An O atom (bonded to 1 In, 1 Ga and 1 Zn; 3.12 Å from the defect) at an O vacancy (charge +2; the missing O was bonded to 3 Ga; nearest metals Ga at 1.7 Å, Ga at 2.1 Å, Ga at 2.7 Å, Ga at 2.7 Å and In at 3.3 Å) in a-InGaZnO4 obtained at a quenching rate of 3 K ps⁻¹ was studied in HSE06 on r2SCAN geometries (remark: such values missed their lab check; a learned potential made the glass; includes a lasting rearrangement of the glass), where its C_Q(¹⁷O) equals 5.60 MHz.